Computed values

Compound  Space group  Theory  Spontaneous polarization [μC/cm2]
WO3  Amm2  r2SCAN, at 0 K, by one route  68.2
MgZnSbN3  P21  r2SCAN+rVV10, at 0 K, by one route  113.1
polar Dion–Jacobson phase CsNb2NdO7  -  r2SCAN, at 0 K, by one route  21.5
PbLu2F8  C2/m  r2SCAN, at 0 K, by one route  0.0
SbF3 (antimony trifluoride)  Ama2  r2SCAN, at 0 K, by one route  35.4
AgTmGe2Se4  Cm  r2SCAN+rVV10, at 0 K, by one route  41.0
BLiO6Si2  P21  r2SCAN, at 0 K, by one route  6.1
K2(HTeO3)2·H2O  P21  r2SCAN+rVV10, at 0 K, by one route  48.3
Cl3I2Nb  P-1  r2SCAN+rVV10, at 0 K, by one route  0.0
Al3BC3  P63cm  r2SCAN, at 0 K, by one route  3.9
BLiS4Zn2  Pmn21  r2SCAN, at 0 K, by one route  68.2
LiYF4 (yttrium lithium fluoride)  P4/nbm  r2SCAN, at 0 K, by one route  0.0
AlLiO6Si2  P21  r2SCAN, at 0 K, by one route  6.9
rhombohedral antimony triselenide  -  r2SCAN+rVV10, at 0 K, by one route  0.0
GeLuNaS4  P21  r2SCAN, at 0 K, by one route  3.2
Ag2S4SbTm  C2  r2SCAN+rVV10, at 0 K, by one route  34.0